At the optB88-vdW level, MgZnO2 (P4/mmm) (-3% uniaxial strain along [110]) shows an E(ε) − E(0) of 6.921 meV atom⁻¹ and a σ_uniaxial (tensile > 0) of -7.823 GPa.
According to AM05, copper silver vanadium telluride (CuAg2VTe4) (P-42m, #111) has a formation energy of -0.05 eV atom⁻¹.
According to r2SCAN, La4N2S3 (C2/c, #15) has a static dielectric constant of 21.2.
According to PET-OMAD-S (machine-learned potential), palladium phosphide (Pd2P) (Fm-3m, #225) has a bulk elastic modulus of 182 GPa.